First-principles data

vdW-DF2 run on CeSF in P4/nmm finished: magnetic moment = 0.33 Bohr magnetons per atom
PBEsol run on CoCd in P6/mmm, hexagonal, 120° spin structure finished: mean distance to the closest neighbouring atom = 2.585 Å
sX-LDA run on AlNF in C2/m, monoclinic, in the InNF lattice (remark: doubtful: it relaxed to a cell whose proportions differ from the given one's by over 8%) finished: calculated direct band gap = 1.724 eV, harmonic mean of the directional hole effective masses = 1.247 m_0
PET-OMat-S (machine-learned potential) run on wurtzite mercury sulfide finished: heat of formation = -0.12 eV per atom [lab value: HgS (α (cinnabar), P3121): formation enthalpy -58.2 kJ/mol, or -0.302 eV/atom (298 K)]
DD-RSH-CAM run on HfZr₂SiC₄ in P3m1, trigonal finished: calculated direct band gap = 1.548 eV
BEEF-vdW run on NaHgPS₄ in I4̄, tetragonal finished: atomic volume = 28.0 Å^3/atom
HSE06 run on PbSn4CdSe6 in P2/m (remark: doubtful: it includes the strain energy of another functional's geometry) finished: heat of formation = -0.45 eV per atom
AM05+SOC run on Cs4Pb2Cl4IBr3 in Amm2 finished: harmonic mean of the directional hole effective masses = 0.416 m_0
sX-LDA run on La₂SbSe in Fd3̄m, cubic finished: calculated energy gap = 0.00 eV
PBEsol run on CdLa₂MnO₆ in R3̄, rhombohedral finished: atomic volume = 12.7 Å^3/atom
LDA run on PtTa₂S₄Se₂ in C2/m, monoclinic, under an applied pressure of 3 GPa finished: density of states within about 0.2 eV of the Fermi energy = 0.154 states/eV per atom
r2SCAN run on InGa6Sb5As2 in R3m, +3% biaxial strain in the (0001) plane finished: out-of-plane strain normal to (0001) = -1.320 %
SCAN+rVV10 run on AgS₂TaO₇ in Cmcm, orthorhombic finished: calculated direct band gap = 2.519 eV
PBEsol run on calcium carbide in P1̄, triclinic finished: conduction-band effective mass = 0.44 m_0
r2SCAN run on HfTi3C2N2 in Pmmm finished: calculated energy gap = 0.00 eV
r2SCAN run on Mn₂PtPdNi₂ in P4/mmm, tetragonal, under an applied pressure of 6 GPa finished: atomic volume = 13.0 Å^3/atom
LDA run on C22H24S4 in P-1 finished: calculated energy gap = 1.53 eV
SCAN run on Co₂NiAl in Fm3̄m, cubic (remark: doubtful) finished: atomic volume = 10.9 Å^3/atom
PET-OMat-S+D3(BJ) (machine-learned potential) run on InScCl₆ in C2, monoclinic finished: shear modulus (VRH average) = 7.93 GPa, Young's modulus (Voigt–Reuss–Hill average) = 20.24 GPa, Poisson's ratio ν_H in the Hill approximation = 0.276
rVV10 run on C12H12Te4 in C2/m, at 4.5 GPa (remark: doubtful: the gap is so narrow that the bands may be crossed or inverted) finished: calculated energy gap = 0.09 eV
r2SCAN+rVV10 run on RuSe₄ in C2/m, monoclinic, (001) biaxial strain, ε = +1.5% finished: a-axis length = 11.94 Å, cell parameter along the b axis = 3.848 Å, c = 4.841 Å, theoretical density = 6.397 g/cm^3, mean distance to the closest neighbouring atom = 2.435 Å, minimum first-shell distance around Se = 2.422 Å
LDA run on CCl₃F₃Si in C2/m, monoclinic (remark: doubtful: it includes the strain energy of another functional's geometry) finished: heat of formation = -1.55 eV per atom
optB88-vdW run on RuCu₃Al₆ in P3m1, trigonal, [11̄00], [0001] shear strain component = +2.4% finished: density of states within about 0.2 eV of the Fermi energy = 0.204 states/eV per atom
r2SCAN+D3(BJ) run on CaS2C2O6F6 in R-3, +1.2% biaxial strain in the (0001) plane (remark: doubtful) finished: harmonic mean of the directional hole effective masses = 6.047 m_0